Compound, Symmetry, Theory, Result
BaSr3SiI4, "C2/m, no. 12", "HSE06, on r2SCAN's cells", dE_g/d(ln V) (HSE06) 3.09 eV; pressure coefficient of the HSE06 band gap -192.1 meV per GPa
LiAgAs2S4, P1, HSE06 under pressure (with r2SCAN's cells and pressures), dE_g/d(ln V) (HSE06) 3.46 eV; change in the lowest direct HSE06 energy gap per unit volumetric strain 3.43 eV
Cs2OsO4Br2, "R3m, no. 160", HSE06 under pressure (with r2SCAN+rVV10's cells and pressures), dE_g/d(ln V) (HSE06) -1.05 eV; change in the lowest direct HSE06 energy gap per unit volumetric strain -1.22 eV
RbNaS, "P4/nmm, no. 129", HSE06 under pressure (with r2SCAN+rVV10's cells and pressures), dE_g/d(ln V) (HSE06) -4.21 eV; change in the lowest direct HSE06 energy gap per unit volumetric strain -4.55 eV